{"compound": "GaAl2P3", "space_group": "P3m1", "system": "-1.5% biaxial strain in the (11-20) plane, other dimensions held", "method": "LDA", "CBM effective mass [m0]": 0.33}
{"compound": "Tl2CO3", "space_group": "C2/m", "method": "AM05", "CBM effective mass [m0]": 0.50}
{"compound": "lead niobate", "space_group": "R3", "system": "+1% biaxial strain in the (0001) plane", "method": "PBE", "remark": "doubtful", "CBM effective mass [m0]": 5.66}
{"compound": "Sc4InN5", "space_group": "R-3m", "method": "LDA", "CBM effective mass [m0]": 0.37}
{"compound": "ScAlSi2O7", "space_group": "C2", "system": "-0.75% biaxial strain in the (100) plane", "method": "GLLB-SC", "CBM effective mass [m0]": 0.76}
{"compound": "Pb2TiSnO6", "space_group": "I4/m", "system": "-0.5% biaxial strain in the (110) plane", "method": "LDA", "remark": "doubtful", "CBM effective mass [m0]": 0.32}
{"compound": "CdPO3", "space_group": "R3", "system": "+2.4% uniaxial strain along [0001]", "method": "PBEsol", "remark": "doubtful", "CBM effective mass [m0]": 1.64}
{"compound": "CdZn6Se3Te4", "space_group": "R3m", "method": "r2SCAN", "CBM effective mass [m0]": 0.12}
{"compound": "matlockite-type BaFI", "space_group": "P4/nmm", "method": "PBEsol+D3", "CBM effective mass [m0]": 0.44}
{"compound": "BaSrZr2O6", "space_group": "P4/mmm", "method": "revPBE", "CBM effective mass [m0]": 0.51}
{"compound": "Sb2STe2", "system": "2D slab, -2.4% biaxial strain in its plane", "method": "PBE", "CBM effective mass [m0]": 0.15}
{"compound": "Zn2ZrTiO6", "space_group": "C2/m", "method": "r2SCAN", "CBM effective mass [m0]": 1.28}
{"compound": "In4P3As", "space_group": "Cm", "system": "+0.5% biaxial strain in the (001) plane", "method": "PBEsol", "CBM effective mass [m0]": 0.03}
{"compound": "Al6Se5S", "space_group": "Cm", "method": "PBE+D3", "remark": "doubtful", "CBM effective mass [m0]": 0.44}
{"compound": "Cd2ZnCl6", "space_group": "C2/m", "system": "+1.6% biaxial strain in the (010) plane, other dimensions held", "method": "GLLB-SC", "CBM effective mass [m0]": 0.46}
{"compound": "PbSi5N8", "space_group": "R-3m", "method": "PBEsol", "CBM effective mass [m0]": 0.29}